Calculated properties

NaAg2 [Fd-3m, #227], neutral N interstitial defect, 24-atom host supercell; GGA-PBEsol; mean density of states in a window of roughly ±0.4 eV centred on EF 0.280 states/eV per atom
ordered Ta0.5Nb0.5P2 [Cm, #8], (010)-oriented surface, 8.1 Å thick film; GGA-PBEsol; E_vac − EF 4.49 eV
BiSbI6 [R3], sheet, 3 layers; PBE+D3(BJ); conduction band minimum below the vacuum level 3.94 eV
spinel zinc chromite, neutral vacant Cr site, relative to the pure elements, supercell of 28 atoms; GGA-PBE (remark: not the ground state; doubtful: it includes the strain energy of another functional's geometry); E_f 4.14 eV
In2CS [R3m], (11-20) surface, 5.8 Å film; GGA-PBE; surface energy σ 0.80 J/m²
Sr4PtAu3As4 [P63/mmc]; GGA-PBE; cell volume per atom 25.1 A^3/atom
ZrSeTe [P3m1, #156], 2D form, 3-layer-thick film; LDA; mean density of states in a window of roughly ±0.2 eV centred on EF 0.260 states/eV per atom
Al5InP6 [Cm, #8], (010)-oriented surface, 11.7 Å thick film; PET-OMAD-S+D3(BJ) (machine-learned potential); surface energy σ 1.28 J/m²
Mg2Cu2SnSb [Pmn21, #31], (100)-oriented surface, 8.7 Å thick film; vdW-DF-cx; mean density of states in a window of roughly ±0.2 eV centred on EF 0.369 states/eV per atom
CoCu3Al2 [R-3m, #166]; GGA-PBEsol; E_f 0.21 eV per atom
YIn3N4 [Pm-3m, #221]; LAK; mean density of states in a window of roughly ±0.4 eV centred on EF 0.060 states/eV per atom
ordered Ta0.5Nb0.5Ru3 [P4/mmm, #123], substitutional Ag on the Ru site (next to 8 Ru and 4 Ta), 1 of 24 replaced; GGA-PBEsol; energy of substitution 0.73 eV